formula	symmetry	case	method	remark	result
BrLiO6Sr2	Fm-3m	-	DFT-r2SCAN	-	total magnetic moment per atom 0.0 μB per atom
ordered Pd3Hg4.5Zn0.5Te	P-4m2	-	r2SCAN+rVV10	-	calculated density 11.81 g/cm³; E_coh 2.43 eV atom⁻¹; N(EF) 0.237 per eV per atom
Cu3SiTe	P1	-	r2SCAN+rVV10	-	V/N 18 Å³/atom
GaNi2Ta3	P2/m	-	DFT-r2SCAN	-	calculated density 13.88 g/cm³; E_hull (compound itself excluded from the hull) 2 meV per atom; E_coh 6.33 eV atom⁻¹; N(EF) 0.74 per eV per atom
SrMn3O4	Cm	-	r2SCAN+U	-	heat of formation -2.2 eV atom⁻¹
VPt2Al3	P-3m1	-	DFT-r2SCAN	the magnetic order is undecided	total magnetic moment per atom 0.0 μB per atom
FePd6Tm	Fm-3m	-	DFT-r2SCAN	-	heat of formation -0.5 eV atom⁻¹
Si5Sn29	F-43m	-	DFT-r2SCAN	-	V/N 37 Å³/atom
SrAcFeTaO6	P-1	-	r2SCAN+U	-	heat of formation -3.2 eV atom⁻¹
CuNiSc2	Amm2	-	DFT-r2SCAN	-	V/N 17 Å³/atom
Ba3Cu2O5	Cmcm	-	DFT-r2SCAN	-	maximum local magnetic moment 0.48 μ_B; saturation magnetization 0.00 T
MgSe3Zn2	Cmc2_1	(100) surface	DFT-r2SCAN	-	γ_surf 0.4 J m-2
Al5BiP4	Pca2_1	-	r2SCAN+rVV10	-	heat of formation -0.5 eV atom⁻¹
NiPtS2	P42/m	-	r2SCAN+rVV10	-	total magnetic moment per atom 0.0 μB per atom
IrMo3Te5	P-1	-	r2SCAN+rVV10	-	calculated density 7.56 g/cm³; E_hull (compound itself excluded from the hull) 44 meV per atom; E_coh 4.51 eV atom⁻¹; N(EF) 0.32 per eV per atom
CoHf2O5	P6_3/mmc	-	r2SCAN+U	-	maximum local magnetic moment 2.53 μ_B; saturation magnetization 0.00 T; E(lowest non-FM order) − E(FM) -46 meV per magnetic atom